We ran HSE06 on Ca₁₁Al₁₄O₃₂ (space group C2) and found that its calculated band gap is 4.90 eV.